## Ta3C2Si (P-3m1)
LDA results
electronic density of states near the Fermi level (within about 0.2 eV): 0.454 states/eV per atom

## Nb4AlN3 (P63/mmc)
PBEsol results
formation energy: -1.02 eV atom⁻¹

## MgZnO2 (P-4m2)
PET-OMat-S (machine-learned potential) results
remark: without LO-TO splitting
highest-frequency Γ mode without LO–TO splitting: 592 cm^-1

## SnHf2S5Se, 2D slab
WC results
remark: doubtful
EA: 5.67 eV

## ordered Sn0.25Ge0.375Si0.375 (Cm)
optB88-vdW results
remark: doubtful: it includes the strain energy of another functional's geometry
formation energy: 0.11 eV atom⁻¹

## Sn2Cu3Ni3 (Pmm2)
PBEsol results
formation energy: -0.11 eV atom⁻¹

## 4H-ZnS, (10-10) in-plane biaxial strain of +0.8%
PBEsol results
average electron effective mass: 0.17 mₑ
lab value: unstrained ZnS (phase not stated): electron mass = 0.28 m_e (300 K)

## NbSe2Br2 (C2/m), +1.2% biaxial strain in the (001) plane
PBE+D3(BJ) results
remark: doubtful
average electron effective mass: 0.56 mₑ